## tetragonal Cd$_3$Se$_2$Sn$_2$Te$_3$ [I4mm], at 2 GPa
LDA results
average DOS within approximately ±0.2 eV of the Fermi level: 0.223 states/eV per atom

## monoclinic AsGa$_3$NP [Cm]
PBE results
average DOS within approximately ±0.2 eV of the Fermi level: 0.014 states/eV per atom

## trigonal Ge$_2$Si$_3$Sn [P3m1], -2% uniaxial strain along [1-100]
PW91 results
average DOS within approximately ±0.2 eV of the Fermi level: 0.074 states/eV per atom

## tetragonal AgAl$_4$Ni$_3$ [P4/mmm]
rVV10 results
average DOS within approximately ±0.2 eV of the Fermi level: 0.337 states/eV per atom

## tetragonal Au$_3$Ir$_3$Mn$_2$ [P-4m2], on the lattice of Mn2Co3Au3
PBEsol results
average DOS within approximately ±0.2 eV of the Fermi level: 0.788 states/eV per atom
spin polarisation near the Fermi level: 45.96 %
maximum site-projected spin moment: 3.548 Bohr magnetons

## Ti3Ir3GeSi2 [P-62m], on the lattice of Ti3Co3GeSi2
LDA results
average DOS within approximately ±0.2 eV of the Fermi level: 0.551 states/eV per atom

## rhombohedral antimony, +0.5% uniaxial strain along [11-20]
WC results
remark: doubtful
average DOS within approximately ±0.2 eV of the Fermi level: 0.084 states/eV per atom

## tetragonal Co$_2$Fe$_5$NiPt$_2$ [P4/mmm], +2% uniaxial strain along [110]
WC results
average DOS within approximately ±0.2 eV of the Fermi level: 0.822 states/eV per atom
spin polarisation near the Fermi level: -52.82 %
maximum site-projected spin moment: 2.724 Bohr magnetons

## cubic Hf$_3$N$_4$V [Pm-3m], on the lattice of Hf3TiN4
PBEsol results
remark: doubtful: the run may have ended in a false, metastable or unconverged electronic or spin state
average DOS within approximately ±0.2 eV of the Fermi level: 0.593 states/eV per atom
maximum site-projected spin moment: 0.000 Bohr magnetons

## rhombohedral AuInSb$_2$ [R3m]
LDA results
average DOS within approximately ±0.2 eV of the Fermi level: 0.659 states/eV per atom
average electron speed at the Fermi level: 5.739 10⁵ m/s

## AlAg [Cmmm], on the lattice of IrAg
PBE results
average DOS within approximately ±0.2 eV of the Fermi level: 0.306 states/eV per atom
average electron speed at the Fermi level: 11.11 10⁵ m/s

## monoclinic PdPtTe$_4$ [C2/m], +1.6% biaxial strain in the (001) plane
PBEsol results
average DOS within approximately ±0.2 eV of the Fermi level: 0.459 states/eV per atom
strain energy: 3.651 meV per atom
average in-plane stress (tensile positive): 1.463 GPa

## tetragonal HfPdRuSi$_2$ [I-4m2]
rSCAN results
average DOS within approximately ±0.2 eV of the Fermi level: 0.371 states/eV per atom

## monoclinic NbPtSe$_4$ [P2/m], on the lattice of NbPtS4
PBE+D3(BJ) results
average DOS within approximately ±0.2 eV of the Fermi level: 0.701 states/eV per atom

## tetragonal AlBa$_2$Se$_6$Ta [P4/mmm]
r2SCAN results
average DOS within approximately ±0.2 eV of the Fermi level: 0.170 states/eV per atom

## rhombohedral MoTaW$_6$ [R-3m], +4.5% shear strain between [0001] and [1-100]
optB88-vdW results
average DOS within approximately ±0.2 eV of the Fermi level: 0.413 states/eV per atom

## trigonal Nb$_2$C (niobium subcarbide) [P-3m1], -0.5% biaxial strain in the (0001) plane
PBEsol results
average DOS within approximately ±0.2 eV of the Fermi level: 0.465 states/eV per atom
strain energy: 1.052 meV per atom
average in-plane stress (tensile positive): -2.523 GPa

## tetragonal Co$_3$Rh$_3$TiW [P-4m2]
PBEsol results
average DOS within approximately ±0.2 eV of the Fermi level: 0.812 states/eV per atom

## rhombohedral Ag$_3$Co$_3$Sn$_2$ [R3m]
WC results
average DOS within approximately ±0.2 eV of the Fermi level: 0.815 states/eV per atom
spin polarisation near the Fermi level: -48.12 %
maximum site-projected spin moment: 1.536 Bohr magnetons

## hexagonal C$_2$Cr$_4$SiZn [P-6m2]
PBEsol results
average DOS within approximately ±0.2 eV of the Fermi level: 0.701 states/eV per atom

## orthorhombic AlAuO$_6$Sn$_2$ [Pmm2], at 5 GPa
LAK results
remark: doubtful
average DOS within approximately ±0.2 eV of the Fermi level: 0.080 states/eV per atom

## tetragonal BiPb [P4/mmm], on the lattice of NaBi
PBE results
average DOS within approximately ±0.2 eV of the Fermi level: 0.515 states/eV per atom

## cubic InLaPt$_4$ [F-43m]
PBEsol results
average DOS within approximately ±0.2 eV of the Fermi level: 0.471 states/eV per atom

## cubic ThB$_6$ (thorium hexaboride) [Pm-3m], +1.6% biaxial strain in the (001) plane
r2SCAN results
average DOS within approximately ±0.2 eV of the Fermi level: 0.224 states/eV per atom
strain energy: 8.590 meV per atom
average in-plane stress (tensile positive): 8.370 GPa